r2SCAN run on Sc3Mg2 in P4/mmm finished: compression modulus = 53 GPa
r2SCAN run on MgPd5Au2 in I4/mmm finished: avg. Im ε_inter for λ from 800 to 2500 nm = 32
r2SCAN+rVV10 run on HfS3 (hafnium trisulphide) in Cmcm finished: c-axis electron effective mass = 0.29 m₀, electron effective mass along a = 1.1 m₀, effective electron mass in the b direction = 5.1 m₀
r2SCAN run on TiCu3Ga in Cmcm finished: Ti 3d contribution to N(EF) in states per eV per Ti atom = 1.07, Cu 3d contribution to N(EF) in states per eV per Cu atom = 0.098, Ga 4s contribution to N(EF) in states per eV per Ga atom = 0.025, Ga 4p contribution to N(EF) in states per eV per Ga atom = 0.16